trigonal VW$_3$CN$_3$ (P3m1, No. 156) by PBEsol+DMFT → max. long-lived d moment (PM state) 0.083 μB, highest instantaneous on-site magnetic moment of the d electrons 1.726 μB, mass enhancement m*/m 1.045
ZrMo2B4 (Immm), (100) surface, 7.8 Å film by HSE06 → work function 4.34 eV
rhombohedral Mg$_2$YPd$_4$Al(11$\bar{2}$0) surface (R$\bar{3}$m, No. 166), 11.3-Å-thick slab by r²SCAN → surface energy σ 1.17 J/m²
tetragonal SrBe$_2$PAs(100) surface (I4mm, No. 107), 7.4-Å-thick slab by LDA (remark: doubtful: the cells may differ in a second way, such as a distortion that only some of them made, so their differences needn't come from the stated change) → electron affinity (EA) 3.83 eV
monoclinic Zn$_2$SeTe (Cm, No. 8), neutral vacant Te site ($\mathrm{Va_{Te}}$) (site 1 of 3), 36-site supercell, all Δμ = 0 relative to the elemental phases by HSE06 (remark: doubtful: it includes the strain energy of another functional's geometry) → ΔE$_f$ 2.91 eV
HgZn4S3Te2 (Cm), (010) surface, 8.1 Å film by optPBE-vdW → electron affinity (EA) 4.09 eV
Mg2AgGaSe4 (I-42m), (100) surface, 11.9 Å film by PBEsol → ionization potential (IP) 5.91 eV
tetragonal CsRbMgI4 (I4mm, tetragonal) by HSE06 → volume per atom 45.7 Å³/atom